DFT results

According to r2SCAN, NbRh2Al3 [P4/mmm] has a principal component of the electric field gradient at the niobium site of 6.90 ×10²¹ V/m², an EFG asymmetry parameter η at the Nb site of 0.00, a magnitude of C$_{Q}$(Nb) of 53.4 MHz, a highest zero-field quadrupole resonance frequency of the Nb nuclei of 8.90 MHz, a principal component of the electric field gradient at the rhodium site of 2.98 ×10²¹ V/m² and an EFG asymmetry parameter η at the Rh site of 0.00.
At the r2SCAN+rVV10 level, RbMnAlTe3 [Cmcm] shows a principal component of the electric field gradient at the rubidium site of 1.21 ×10²¹ V/m², an EFG asymmetry parameter η at the Rb site of 0.17, a magnitude of C$_{Q}$(Rb) of 3.91 MHz, a highest zero-field quadrupole resonance frequency of the Rb nuclei of 1.97 MHz, a principal component of the electric field gradient at the manganese site of 3.72 ×10²¹ V/m² and an EFG asymmetry parameter η at the Mn site of 0.08.